Calculated properties

The O_i-H_i associate in 4H-SiC (net spin 1 μB at charge 0 and 0 μB at charge -1, in a metastable form at charge -1) was studied in DD-r2SCAN (remark: one charge is never the lowest (negative U); such barriers missed their lab check, and real ones can be far lower), where its Eb,n (classical, CC diagram, q = 0 before capture) equals 0.07 eV and its Marcus-theory energy barrier to electron capture, initial charge 0 equals 0.07 eV.